Computed values

With DD-r2SCAN, we obtain for the In_Hf–Lu_Hf center in baddeleyite-type hafnium(IV) oxide (μ_tot(q = -1) = 1 μB, μ_tot(q = -2) = 0 μB, q = -2 in a metastable atomic configuration) (remark: one charge is never the lowest (negative U); the pair isn't bound at some charges; such values missed their lab check) a vertical emission energy if radiative (electron capture at charge -1) of 3.76 eV.